{"compound": "AlIn₂ScO₆", "space_group": "Cm, #8", "method": "MACE-MPA-0 (machine-learned potential)", "remark": "doubtful: it relaxed to a cell whose proportions differ from the given one's by over 8%", "lowest zone-center optical phonon frequency (negative if imaginary) [cm⁻¹]": 92.96}
{"compound": "CGeSi₄", "space_group": "Imm2, #44", "method": "PET-MAD-S 1.6 (machine-learned potential)", "volume [Å3/atom]": 16.7}
{"compound": "CoNiSi2", "space_group": "Pmc21", "system": "at 12 GPa", "method": "r2SCAN", "volume [Å3/atom]": 11.0}
{"compound": "KBi2", "space_group": "Fd-3m", "method": "r2SCAN", "remark": "doubtful", "density of electronic states g(E) within roughly 0.2 eV on either side of the Fermi level [states/eV per atom]": 0.609}
{"compound": "ordered W₀.₈₇₅Mo₀.₁₂₅", "space_group": "P4̄m2, #115", "system": "-3% [110] uniaxial strain", "method": "PBEsol", "volume [Å3/atom]": 15.8}
{"compound": "Zn₂MgO₃", "space_group": "Cm, #8", "system": "biaxially strained by +1% in the (001) plane", "method": "PET-OMat-S (machine-learned potential)", "volume [Å3/atom]": 12.5}
{"compound": "Sc₃GaO₆", "space_group": "R3, #146", "system": "ε_biax = +1% in the (0001) plane, all other strains zero", "method": "r2SCAN", "strain energy [meV/atom]": 3.142, "⟨σ_∥⟩ (tension positive) [GPa]": 4.839}
{"compound": "NaBiTi2O6", "space_group": "P4mm", "method": "PBE", "remark": "doubtful: it relaxed to a cell whose proportions differ from the given one's by over 8%", "E_form [eV per atom]": -2.43}